Computed values

## PaPo3Rb2 (#12)
r2SCAN+rVV10 shifted to the HSE06 gap results
refractive index at long wavelengths: 2.32
electronic permittivity: 5.37
refractive index at 589 nm: 2.47
birefringence at long wavelengths: 0.108
birefringence at 589 nm: 0.154
onset of direct absorption at 1 per μm: 2.96 eV

## K3Tl3CrBr8 (C2/m)
r2SCAN+U+rVV10 shifted to the HSE06 gap results
refractive index at long wavelengths: 1.78
electronic permittivity: 3.16
refractive index at 589 nm: 1.82
birefringence at long wavelengths: 0.055
birefringence at 589 nm: 0.061
Abbe number: 27

## B14Br2Li10O25 (#196)
r2SCAN shifted to the HSE06 gap results
refractive index at long wavelengths: 1.65
electronic permittivity: 2.72
refractive index at 589 nm: 1.66
Abbe number: 82
onset of direct absorption at 1 per μm: 8.09 eV
calculated onset above band gap: 0.20 eV

## HoK3O7Si2 (#193)
r2SCAN shifted to the HSE06 gap results
refractive index at long wavelengths: 1.61
electronic permittivity: 2.59
refractive index at 589 nm: 1.62
birefringence at long wavelengths: 0.000
birefringence at 589 nm: 0.001
Abbe number: 62

## Bi2Cs3LaO6 (#164)
r2SCAN+rVV10 shifted to the HSE06 gap results
refractive index at long wavelengths: 1.95
electronic permittivity: 3.82
refractive index at 589 nm: 2.02
birefringence at long wavelengths: 0.049
birefringence at 589 nm: 0.061
Abbe number: 20

## B6Ba2O12Zn (#2)
r2SCAN shifted to the HSE06 gap results
refractive index at long wavelengths: 1.64
electronic permittivity: 2.71
refractive index at 589 nm: 1.66
birefringence at long wavelengths: 0.085
birefringence at 589 nm: 0.088
Abbe number: 69

## BeZnGe2As4 (I-42m)
r2SCAN shifted to the HSE06 gap results
refractive index at long wavelengths: 3.50
electronic permittivity: 12.3
refractive index at 589 nm: 4.00
birefringence at long wavelengths: 0.053
birefringence at 589 nm: 0.210
onset of direct absorption at 1 per μm: 0.81 eV

## C16H17NO3S2 (#2)
r2SCAN+rVV10 shifted to the HSE06 gap results
refractive index at long wavelengths: 1.85
electronic permittivity: 3.41
refractive index at 589 nm: 1.92
birefringence at long wavelengths: 0.348
birefringence at 589 nm: 0.439
Abbe number: 12

## C6H9BrN4O (#2)
r2SCAN+rVV10 shifted to the HSE06 gap results
refractive index at long wavelengths: 1.74
electronic permittivity: 3.02
refractive index at 589 nm: 1.77
birefringence at long wavelengths: 0.339
birefringence at 589 nm: 0.373
Abbe number: 28

## F8MgSc2 (#12)
r2SCAN shifted to the HSE06 gap results
refractive index at long wavelengths: 1.50
electronic permittivity: 2.25
refractive index at 589 nm: 1.51
birefringence at long wavelengths: 0.062
birefringence at 589 nm: 0.065
Abbe number: 83

## HoNaS2 (#166)
r2SCAN shifted to the HSE06 gap results
refractive index at long wavelengths: 2.20
electronic permittivity: 4.85
refractive index at 589 nm: 2.30
birefringence at long wavelengths: 0.111
birefringence at 589 nm: 0.136
Abbe number: 17

## C9H11AlN2 (#12)
r2SCAN+rVV10 shifted to the HSE06 gap results
refractive index at long wavelengths: 1.76
electronic permittivity: 3.10
refractive index at 589 nm: 1.81
birefringence at long wavelengths: 0.372
birefringence at 589 nm: 0.429
Abbe number: 19

## cryolite-type sodium hexafluorogallate
r2SCAN shifted to the HSE06 gap results
refractive index at long wavelengths: 1.37
electronic permittivity: 1.88
refractive index at 589 nm: 1.38
birefringence at long wavelengths: 0.002
birefringence at 589 nm: 0.002
Abbe number: 110

## C26H36CoN2O14 (#2)
r2SCAN+rVV10 shifted to the HSE06 gap results
refractive index at long wavelengths: 1.64
electronic permittivity: 2.70
refractive index at 589 nm: 1.66
birefringence at long wavelengths: 0.287
birefringence at 589 nm: 0.309
Abbe number: 45

## perovskite rubidium copper trifluoride (#140)
r2SCAN shifted to the HSE06 gap results
refractive index at long wavelengths: 1.61
electronic permittivity: 2.61
refractive index at 589 nm: 1.65
birefringence at long wavelengths: 0.040
birefringence at 589 nm: 0.042
Abbe number: 24

## InO6TeZn2 (#15)
r2SCAN shifted to the HSE06 gap results
refractive index at long wavelengths: 2.65
electronic permittivity: 7.03
refractive index at 589 nm: 1.71
birefringence at long wavelengths: 0.651
birefringence at 589 nm: 0.807
onset of direct absorption at 1 per μm: 1.19 eV

## ZnC2O4·2H2O (C2/c)
r2SCAN+rVV10 shifted to the HSE06 gap results
refractive index at long wavelengths: 1.61
electronic permittivity: 2.59
refractive index at 589 nm: 1.62
birefringence at long wavelengths: 0.253
birefringence at 589 nm: 0.269
Abbe number: 57

## BaCaP2Zn (#36)
r2SCAN+rVV10 shifted to the HSE06 gap results
refractive index at long wavelengths: 2.96
electronic permittivity: 8.73
refractive index at 589 nm: 3.58
birefringence at long wavelengths: 0.069
birefringence at 589 nm: 0.474
onset of direct absorption at 1 per μm: 1.69 eV

## In2CrF8 (C2/m)
r2SCAN+U shifted to the HSE06 gap results
refractive index at long wavelengths: 1.54
electronic permittivity: 2.37
refractive index at 589 nm: 1.59
birefringence at long wavelengths: 0.025
birefringence at 589 nm: 0.085
onset of direct absorption at 1 per μm: 2.48 eV

## C28H32MnN10O8 (#2)
r2SCAN+rVV10 shifted to the HSE06 gap results
refractive index at long wavelengths: 1.67
electronic permittivity: 2.79
refractive index at 589 nm: 1.70
birefringence at long wavelengths: 0.122
birefringence at 589 nm: 0.130
Abbe number: 39

## Ag5Cl8Ga (#82)
r2SCAN+rVV10 shifted to the HSE06 gap results
refractive index at long wavelengths: 1.83
electronic permittivity: 3.34
refractive index at 589 nm: 1.87
birefringence at long wavelengths: 0.001
birefringence at 589 nm: 0.008
Abbe number: 24

## Cu3RbS5Sc2 (#63)
r2SCAN shifted to the HSE06 gap results
refractive index at long wavelengths: 2.72
electronic permittivity: 7.41
refractive index at 589 nm: 3.08
birefringence at long wavelengths: 0.113
birefringence at 589 nm: 0.187
onset of direct absorption at 1 per μm: 2.38 eV

## C13H12Cl2O5 (P21)
r2SCAN+rVV10 shifted to the HSE06 gap results
refractive index at long wavelengths: 1.80
electronic permittivity: 3.24
refractive index at 589 nm: 1.86
birefringence at long wavelengths: 0.365
birefringence at 589 nm: 0.450
Abbe number: 16

## B2CsHO9P2 (#14)
r2SCAN shifted to the HSE06 gap results
refractive index at long wavelengths: 1.56
electronic permittivity: 2.44
refractive index at 589 nm: 1.57
birefringence at long wavelengths: 0.019
birefringence at 589 nm: 0.020
Abbe number: 93